SrCa2O3 [P-3m1] by Boltzmann equation in r²SCAN => r2SCAN BTE coherent share of κ<sub>lat</sub> at 300 K 2.78 %, anisotropy factor κ<sub>lat</sub>(max)/κ<sub>lat</sub>(min) at T = 300 K from the BTE with the r2SCAN meta-GGA 1.15, r2SCAN BTE phonon thermal conductivity κ<sub>ph</sub> in the direction of poorest heat conduction at 300 K 8.25 W m-1 K-1, r2SCAN BTE mode-averaged phonon linewidth normalized by frequency at 300 K 2.12 %, κ<sub>l</sub>,avg (300 K, phonon BTE, r2SCAN) 9.09 W m-1 K-1, isotropically averaged lattice contribution to the thermal conductivity for a crystallite size of 20 nm at 300 K (DFT, r2SCAN) 4.12 W m-1 K-1
GdFeB<sub>4</sub> [Pbam] by r2SCAN meta-GGA => volume 9.8 Å³/atom
AuLa₅Te₄ [I4/m] by r²SCAN+rVV10 => ρ 7.04 g/cm³, ΔE vs. competing phases 8 meV atom⁻¹, atomization energy per atom 5.14 eV per atom, density of states at the Fermi level 0.41 per eV per atom
ScZr<sub>3</sub> [Pm-3m] by Meep, on r²SCAN+rVV10 => ER of the wire-grid polarizer (WGP) at 248 nm 22.3 dB, transmittance of the wire-grid polariser at a wavelength of 248 nm 51 %